With r2SCAN, we obtain for IrCoLa4 (Cmmm) a density of states at the Fermi energy including spin-orbit interaction of 0.74 per eV per atom and a SOC-corrected cohesive energy of 4.71 eV atom⁻¹. Calculations on Ir3Sr4C5 (C2/m) with r2SCAN yield a density of states at the Fermi energy including spin-orbit interaction of 0.42 per eV per atom. Calculations on Ge2Sb2Te5 (Cm) with r2SCAN+rVV10 yield a density of states at the Fermi energy including spin-orbit interaction of 0.05 per eV per atom. Calculations on Bi2In6Rh (P-62m) with r2SCAN+rVV10 yield a density of states at the Fermi energy including spin-orbit interaction of 0.43 per eV per atom.